{"formula": "B on Si's site with added H near the interface of pseudomorphic Si0.75Ge0.25 on Si(001)", "case": "0.7 Å into the Si0.75Ge0.25 from interface 1", "xc": "TASK", "remark": "one site in one model; one charge is only metastable; the passivant doesn't stay bonded at the defect; the same calculation in HSE06 missed its lab check", "Et − Ev (0/-1), Si₀.₇₅Ge₀.₂₅ [eV]": 1.73, "Et − Ev (0/-2), Si₀.₇₅Ge₀.₂₅ [eV]": 1.05}
{"formula": "H_i near the SiO₂/Si₀.₇₅Ge₀.₂₅(001) interface, Si₀.₇₅Ge₀.₂₅ coherently strained to Si", "case": "0.6 Å into the amorphous SiO2 from interface 1, bonded to 1 Si at charge +1, bonded to 1 Si at charge -1", "xc": "hybrid DFT (HSE06)", "remark": "one site in one model; one charge is only metastable; includes a wider rearrangement of the stack; its rebonding leaves an atom further out short of a bond; this method missed its lab check", "Et − Ev (0/-1), Si₀.₇₅Ge₀.₂₅ [eV]": 0.96, "depth of the (0/-1) level below the Si₀.₇₅Ge₀.₂₅ conduction band minimum [eV]": -0.04, "trap energy ET − EV for the 0/-1 transition, with respect to the a-SiO₂ valence band [eV]": 4.74, "E_CBM(a-SiO₂) − ε(0/-1) [eV]": 2.73}
{"formula": "P on Si's site with added H near the interface of HfO2/SiO2 on Si0.75Ge0.25(001) strained to Si", "case": "7.3 Å into the Si0.75Ge0.25 from interface 1, the upper (001) face of Si0.75Ge0.25 against SiO2", "xc": "hybrid DFT (HSE06)", "remark": "one site in one model; the passivant doesn't stay bonded at the defect; its depth differs with its charge; this method missed its lab check", "Et − Ev (+2/0), Si₀.₇₅Ge₀.₂₅ [eV]": 0.09}